Calculated properties

Within rev-vdW-DF2//r²SCAN+rVV10, the reaction Ga-O-H* + SiH(NMe2)3 → Ga-O-SiH(NMe2)2* + HNMe2 (next cycle's ligand exchange; following O-H* + GaMe3 → O-GaMe2* + CH4 and then O-GaMe2* + H2O → O-GaMe(OH)* + CH4 and then O-GaMe(OH)* + H2O → O-Ga(OH)2* + CH4; the grafted Ga is bonded to one O and one OH of the surface) on (101) face of α-cristobalite (SiO2) bearing 4.9 single silanols (≡Si–OH) per square nanometre (computational cell spanning 1.63 nm^2) (remark: not checked against measurements; includes a rearrangement after desorption; the by-product is still bonded; the starting surface has a lower form) is found to have a desorption energy of the gaseous byproduct of -0.27 eV.